At the DFT (PBEsol) level, hexagonal YPd2Al3 in P6/mmm (remark: without LO-TO splitting) shows a highest optical phonon frequency at Γ of 462 1/cm.
At the HSE06 hybrid DFT level, tetragonal PdRu8 in I4/mmm (remark: without LO-TO splitting) shows a highest optical phonon frequency at Γ of 251 1/cm.
According to MACE-MPA-0 (machine-learned potential), rhombohedral ordered In1.5Ga0.5Ge2O7 in R-3m (remark: without LO-TO splitting) has a highest optical phonon frequency at Γ of 759 1/cm.
According to r2SCAN meta-GGA, rhombohedral TlLaIn2Cl6 in R3 (remark: doubtful: it relaxed to a cell whose proportions differ from the given one's by over 8%; without LO-TO splitting) has a highest optical phonon frequency at Γ of 246 1/cm.
According to PET-OMat-S (machine-learned potential), trigonal CaYPd2As2 in P-3m1 (remark: without LO-TO splitting) has a highest optical phonon frequency at Γ of 226 1/cm.
According to PET-OMat-S+D3(BJ) (machine-learned potential), LiVPtCd in F-43m (remark: without LO-TO splitting) has a highest optical phonon frequency at Γ of 409 1/cm.
According to PET-OMat-S (machine-learned potential), tetragonal PtCuAl3 in I4mm (remark: without LO-TO splitting) has a highest optical phonon frequency at Γ of 401 1/cm.
At the DFT (PBEsol) level, rhombohedral Sr2PdAl in R3m (remark: without LO-TO splitting) shows a highest optical phonon frequency at Γ of 284 1/cm.